We ran PBE0 on orthorhombic Sc₂InYN₄ (scandium indium yttrium nitride) (space group Cmmm, orthorhombic) and found that its calculated band gap is 2.55 eV.
We ran DFT-PBEsol on cubic Mg₄ReN₄ (magnesium rhenium nitride) (space group P4̄3m, cubic) (+3% biaxial strain in the (001) plane, other dimensions held) and found that its DOS near E_F (about ±0.2 eV) is 0.543 states/eV per atom, its spin polarisation of the electronic states near the Fermi level is 41.37 %, its largest atomic spin magnetic moment is 1.100 Bohr magnetons, its E(ε) − E(0) is 19.30 meV/atom and its average in-plane normal stress (+ tensile, − compressive) is 7.818 GPa.
We ran SCAN on cubic intermetallic IrSn₂ (space group Fm3̄m, cubic) and found that its calculated band gap is 0.00 eV. In the lab, it shows a band gap of 0 eV (a metal, no gap).
We ran PET-MAD-S 1.6 (machine-learned potential) on B2 InRh and found that its modulus of rigidity (Hill average) is 49.86 GPa, its Hill Young's modulus E_H is 133.8 GPa, its second-order elastic constant C11 is 175.9 GPa, its second-order elastic constant C12 is 123.9 GPa, its second-order elastic constant C44 is 76.97 GPa and its Voigt-Reuss-Hill Poisson ratio ν_VRH is 0.342.